ωB97M-V/SMD//B3LYP-D4 predicts that TS3 (Ga(OH)$_2$(H$_2$O)-PH$_2$ + H$_3$PO$_4$, Ga–P cleavage path, GaP cluster model, aq.) (6 further explicit waters, etchant at 1 mol/L, a path on which the metal first binds the new group; at this point: Ga-P breaks) has a WBI of the Ga–P bond to the leaving group of 0.23, an IAO charge on the central Ga atom of 1.26 e and an IAO charge on the leaving P of 0.14 e.

ωB97M-V/SMD//B3LYP-D4 predicts that the first-formed intermediate in the aqueous reaction of HF with the GaP model cluster Ga(OH)$_2$(H$_2$O)-PH$_2$ that cleaves the gallium–phosphorus bond (4 further explicit waters, etchant at 1 mol/L, a path on which the metal first binds the new group; at this point: with the bond whole and no new group other than water on the metal) has a WBI of the Ga–P bond to the leaving group of 0.40 and an IAO charge on the leaving P of 0.21 e.